Simulation summary

| compound | space group | system | functional | band gap by PBE0 with 18% exact exchange [eV] |
|---|---|---|---|---|
| Cd3Si6P8 | P4_332 | share: 18 | PBE0 with 18% exact exchange | 2.52 |